Computed values

crystal; case; theory; remark; result
Ti–Sb pair (neutral atoms, isolated); lowest electronic state found; scalar-relativistic r2SCAN; -; "highest occupied orbital energy (0.25 Å apart) -3.90 eV; highest occupied orbital energy (0.3 Å apart) -4.92 eV; highest occupied orbital energy (0.35 Å apart) -5.43 eV; highest occupied orbital energy (0.4 Å apart) -5.10 eV; highest occupied orbital energy (0.45 Å apart) -4.91 eV; highest occupied orbital energy (0.5 Å apart) -4.72 eV"
NiCl2(10-14) surface; reaction Ni(PF3)* + PF3(g) → Ni(PF3)2* at a top Ni atom (originally bonded to 5 Cl), 1.44 nm² cell; r2SCAN+rVV10; "not checked against measurements; another spin state is close in energy"; reaction energy of the ligand's uptake 0.29 eV
W(NtBu)2(NMe2)2 adsorbed on amorphous SiO2 with 4.1 OH per nm²; coverage 0.34 per nm², intact; r2SCAN+rVV10; "this method missed its lab check; one small patch, and a learned potential made the glass; the surface is metastable, as it has a lower form"; adsorption energy (negative if bound) -1.30 eV
amorphous InGaZnO4 with a low mass density of 4.75 g cm⁻³; O atom (bonded to 1 In and 2 Ga at 1.86 to 2.05 Å), defect-free, quenched sample 1; DFT (r2SCAN); "such values missed their lab check; a learned potential made the glass"; "quadrupole coupling C_Q of ¹⁷O 5.95 MHz; field-gradient asymmetry η 0.34"
Ir–ring bond cleavage in Ir(cyclo[CCHCHCHCH])(C2H4)2* on Ir(111) to give adsorbed Ir(C2H4)2 and adsorbed cyclo[CCHCHCHCH]; -; harmonic transition-state theory on optB88-vdW//rev-vdW-DF2; "the same calculation in rev-vdW-DF2 missed its lab check on barriers; the saddle has no imaginary mode on a rigid slab; the saddle is mainly another motion than the bond's breaking"; "log10 of the forward rate constant in s⁻¹ (200 °C) 6.3; log10 of the forward rate constant in s⁻¹ (300 °C) 7.6; log10 of the forward rate constant in s⁻¹ (400 °C) 8.5; log10 of the backward rate constant in s⁻¹ (300 °C, per site at unit coverages) 11.3"
otherwise hydrogen-terminated Si(110) surface; band of the wag of SiH2 bonded to Cl and Ge (one mode per cell) at the reacting site before the step SiH2Cl* → SiH* + HCl(g) (at two bonded surface atoms (Ge-SiH2Cl and Ge-H)), 1.3 nm² cell; rev-vdW-DF2; -; harmonic wavenumber 769 cm-1
gaseous SiMe(OEt)2⁻; singlet, anion of: diethoxo(methyl)silicon; ωB97X-D3(BJ); -; zero-point energy 4.832 eV
gadolinium-doped wurtzite Al0.75Sc0.25N (16.7% of cation sites); stress-free, one quasi-random Al28Sc12Gd8N48 cell; DFT (LDA); the same calculation in r2SCAN+rVV10 missed its lab check; electromechanical coupling kt² 21.8 %
bare Mo(110) slab; Cl atom (bonded to 3 Mo of the surface) of the adsorbed product of the step BCl3 → BCl2* + Cl*, coverage 0.89 per nm²; r2SCAN ΔSCF on r2SCAN+rVV10 geometries; "its lab check passed, but had no case like this; the product may have lower forms"; core-level Cl 2p3/2 binding energy (from the Fermi level, calibrated to one measured line) 199.41 eV
Ru(0001) (clean surface); "bis(ethylcyclopentadienyl)ruthenium adsorbed on a full inhibitor layer of 2,2,6,6-tetramethyl-3,5-heptanedione (enol) (bound by Hthd → C11H19O2* + ½ H2; 1.9 per nm²), less one molecule per cell,, 1.57 nm² cell, gas at 10 Pa"; transition-state theory on optB88-vdW//r2SCAN+rVV10; "not checked against measurements; the inhibitors move aside, over an unknown barrier; with estimated vibrations"; log10 of the equilibrium fractional coverage by the intact molecule, ignoring reactions (250 °C) -0.2
clean AlN(11-20); reaction GaCH3(g) → GaCH3* (adsorption of a growth species), 1.07 nm² cell; HSE06-D3(BJ)//r2SCAN+rVV10; not checked against measurements; adsorption energy (negative if bound) -2.59 eV
Y(MeCp)3 adsorbed on bare Cu(111); coverage 0.67 per nm², intact; rev-vdW-DF2; the same calculation in r2SCAN+rVV10 missed its lab check; adsorption energy (negative if bound) -0.98 eV
an isolated pair of neutral P and W atoms; lowest electronic state found, relative to the separate atoms; scalar-relativistic ωB97M-V; not checked against measurements; "interaction energy (0.6 Å apart) 848.4 eV; interaction energy (0.7 Å apart) 500.1 eV; interaction energy (0.8 Å apart) 308.9 eV"
isolated slab with 12 metal-atom layers built from bulk ferroelectric Pca21 HfO2 in the (001) orientation; polar axis c, with 2 H2O taken up on each face and 1 × (H⁺ taken off on the positive face and H⁺ added on the negative face) per 26 Å² cell; r2SCAN on r2SCAN+rVV10 geometries; "not checked against measurements; sensitive to the arrangement of H"; vacuum level at the polarization's positive face minus that at its negative face 1.29 eV
freestanding GaN thin film with (11-20) orientation and 10 cation layers derived from the wurtzite structure (P63mc); bare; r2SCAN+rVV10; not checked against measurements; "surface energy (mean of both faces) 2.19 J/m2; energy relative to the bulk wurtzite (P63mc) phase 391.5 meV per cation; magnitude of the difference between its faces' vacuum levels 0.00 eV"
H-passivated Si(001)-(2×1) with +1.5% biaxial in-plane strain; neutral C atom on Si's site, 2.44 nm² cell; rev-vdW-DF2//r2SCAN+rVV10; r2SCAN+rVV10 missed its lab check; segregation energy from the ninth atomic layer to the sixth atomic layer (negative if favourable) -0.03 eV